Calculated properties

With r2SCAN, we obtain for ZrZn11 (space group I41/amd) an unscreened Drude plasma energy of 3.59 eV, a minimum unscreened ħω_p over polarizations of 3.39 eV, a lowest volume plasmon energy Ep of 13.02 eV, a solar energy absorption of an opaque layer of 37 %, a fraction of daylight transmitted by a 10-nm-thick film of 10 % and a spectral width of the hyperbolic regime of 0.00 eV.
With r2SCAN+U+rVV10, we obtain for KVAsI6 (space group P312) an E_f of -0.7 eV/atom.
Calculations on Cs3KTc2O8 (space group C2/m) with r2SCAN yield a principal EFG component Vzz at the K site of -1.65 ×10²¹ V/m², a potassium electric field gradient (EFG) asymmetry parameter of 0.07, a magnitude of CQ(K) of 2.41 MHz, a highest-frequency K NQR line of 1.20 MHz, a principal EFG component Vzz at the Tc site of 13.4 ×10²¹ V/m² and a technetium electric field gradient (EFG) asymmetry parameter of 0.10.
With r2SCAN, we obtain for TiW2 (space group Fmmm) an interband part of Im ε(ω) at a photon energy of 3 eV of 18 and an interband part of Im ε(ω) at a photon energy of 5 eV of 19.
With r2SCAN, we obtain for Pd2AgSe (space group Cmcm) an average QTAIM atomic volume of Pd of 16.7 Å3, an average QTAIM atomic volume of Ag of 16.8 Å3 and an average QTAIM atomic volume of Se of 18.6 Å3.
With r2SCAN, we obtain for Ba2VS3F2 (space group Pnma) a bulk modulus divided by modulus of rigidity of 2.08, a longitudinal wave velocity of 4.22 km s⁻¹, a vt of 2.28 km s⁻¹, an average sound velocity of 2.55 km s⁻¹, a Debye characteristic temperature of 267 K and a theoretical minimum κL of 0.60 W/(m·K).
With r2SCAN, we obtain for Rb3PbF7 (space group Cm) a principal EFG component Vzz at the Pb site of 7.40 ×10²¹ V/m² and a lead electric field gradient (EFG) asymmetry parameter of 0.61.
Calculations on Ba2GaSn (space group P21/m) with r2SCAN yield an E_hull of 45 meV atom⁻¹, an atomisation energy per atom of 3.22 eV/atom, a crystal density of 5.05 g/cc and a heat of formation with spin-orbit effects included of -0.677 eV/atom.
With r2SCAN, we obtain for Mg3Pd5 (space group Pbam) a plasma frequency of 4.46 eV, an rms band velocity at the Fermi level of 6.42 ×10⁵ m/s, an interconnect figure of merit ρλ of 17.0 ×10⁻¹⁶ Ω m², a minimum plasma energy ħω_p of 3.96 eV, a maximum Drude plasma frequency of 4.80 eV and a ρλ product along the best axis of 15.6 ×10⁻¹⁶ Ω m².
With r2SCAN+U shifted to the HSE06 gap, we obtain for Ni5V2O8(OH)4 (space group C2/m) a RI (long-wavelength limit) of 2.05, a high-frequency dielectric constant of 4.22, a refractive index n (λ = 589 nm) of 2.12, a birefringence Δn at long wavelengths of 0.025, a birefringence (λ = 589 nm) of 0.028 and an Abbe no. of 22.
With r2SCAN, we obtain for Rh5ZnB2 (space group Immm) an unscreened Drude plasma energy of 5.10 eV, a minimum unscreened ħω_p over polarizations of 3.86 eV, a lowest volume plasmon energy Ep of 23.20 eV, a −Re(ε)/Im(ε) at a wavelength of 633 nm of 0.21, a solar energy absorption of an opaque layer of 35 % and a fraction of daylight transmitted by a 10-nm-thick film of 20 %.
Calculations on Ca4AuSn3 (space group Pmm2) with r2SCAN yield a plasma frequency of 2.59 eV, an rms band velocity at the Fermi level of 3.60 ×10⁵ m/s, an interconnect figure of merit ρλ of 29.2 ×10⁻¹⁶ Ω m², a minimum plasma energy ħω_p of 1.37 eV, a maximum Drude plasma frequency of 3.46 eV and a ρλ product along the best axis of 17.1 ×10⁻¹⁶ Ω m².
Calculations on Ba2Zn3 (space group Immm) with r2SCAN yield a volume per atom of 30 Å³ per atom.
Calculations on Zn2FeNpO6 (space group P-1) with r2SCAN+U yield an E_hull of 104 meV atom⁻¹, a crystal density of 7.28 g/cc and a heat of formation with spin-orbit effects included of -2.231 eV/atom.
Calculations on Sc2Cu2Ge3 (space group Cmcm) with r2SCAN yield a bulk resistivity times mean free path along the axis where the product is largest of 73.3 ×10⁻¹⁶ Ω m².
Calculations on NiFe(PO4)2 (space group R3) with r2SCAN+U yield a net magnetic moment μ of 0.0 μ_B/atom.
With r2SCAN, we obtain for BiAlO3 (space group I4/mcm) a volume per atom of 11 Å³ per atom.
Calculations on 2H-BaMnO3 (space group P63/mmc) with GW (G₀W₀@r2SCAN) yield a calculated band-gap energy of 3.9 eV.
With r2SCAN, we obtain for Sc3BC3 (space group Cmcm) a closest B–C contact distance of 1.45 Å and a closest Sc–C contact distance of 2.17 Å.
Calculations on Ca3TeS2 (space group Immm) with r2SCAN+rVV10 yield an average net Bader charge per Ca atom of 1.50 e, an average net Bader charge per Te atom of -1.43 e and an average net Bader charge per S atom of -1.54 e.
With r2SCAN+rVV10, we obtain for C20H30Cl2O2P2Pt (space group P-1) an electron effective mass m* along a direction tilted 14° from the reciprocal axis a* of 2.5 mₑ, a me* at 9° from c of 4.0 mₑ and an electron effective mass m* along a direction tilted 6° from the reciprocal axis b* of 17 mₑ.
Calculations on LiPF6 (space group R-3) with r2SCAN yield an average net Bader charge per Li atom of 0.94 e, an average net Bader charge per P atom of 4.01 e and an average net Bader charge per F atom of -0.82 e.
With r2SCAN, we obtain for Rh2IrGa3 (space group P4/mmm) a principal EFG component Vzz at the Rh site of 0.10 ×10²¹ V/m² and a rhodium electric field gradient (EFG) asymmetry parameter of 0.00.
Calculations on CeWO5 (space group C2/c) with r2SCAN yield a principal EFG component Vzz at the Ce site of -15.3 ×10²¹ V/m², a cerium electric field gradient (EFG) asymmetry parameter of 0.70, a principal EFG component Vzz at the W site of 28.3 ×10²¹ V/m² and a tungsten electric field gradient (EFG) asymmetry parameter of 0.54.